Compound & Case & Theory & Remark & Result \\
\hline
amorphous HfO$_{2}$ with 6.7 OH/nm² & dichlorobis(cyclopentadienyl)hafnium adsorbed on a full inhibitor layer of acetic acid (bound by AcOH + OH* → C2H3O2* + H2O; 6.7 per nm²), 1.19 nm² cell, gas at 10 Pa & transition-state theory on r2SCAN+rVV10 & not checked against measurements; one patch of a glass that a learned potential made; with estimated vibrations & log10 of the equilibrium site occupancy (fraction of sites) by the intact molecule at 250 °C, neglecting reactions -5.8 \\
bare TiN(100) surface & MoOF4 adsorbed on a full inhibitor layer of aniline (bound by aniline → C6H6N* + ½ H2; 4.5 per nm²), 1.78 nm² cell, gas at 10 Pa & transition-state theory on r2SCAN+rVV10 & not checked against measurements; the adsorbed precursor is ionized, so this holds only at about one per cell; with estimated vibrations & log10 of the equilibrium site occupancy (fraction of sites) by the intact molecule at 400 °C, neglecting reactions -6.2 \\
clean W(110) surface & (cyclopentadienyl)tris(dimethylamido)hafnium adsorbed on a full inhibitor layer of benzaldehyde (bound by benzaldehyde → C7H5O* + ½ H2; 2.0 per nm²), 1.48 nm² cell, gas at 10 Pa & transition-state theory on r2SCAN+rVV10 & not checked against measurements; with estimated vibrations & log10 of the equilibrium site occupancy (fraction of sites) by the intact molecule at 250 °C, neglecting reactions -6.5 \\
bare Mo(110) & butanethiol adsorbed, 1.12 nm² cell, gas at 10 Pa & transition-state theory on optB88-vdW//r2SCAN+rVV10 & not checked against measurements & log10 of the equilibrium site occupancy (fraction of sites) by the intact molecule at 250 °C, neglecting reactions 0.0 \\